Simulation summary

[OFR2] AuSr2Ge [Amm2, orthorhombic], lattice fixed to that of Sr2IrGe: mean density of states in a window of roughly ±0.2 eV centred on E_F = 0.683 states/eV per atom, average band velocity magnitude at E_F = 3.523 10⁵ m/s
[r²SCAN] Ga3AlAsSb3 [P3m1]: mean density of states in a window of roughly ±0.2 eV centred on E_F = 0.027 states/eV per atom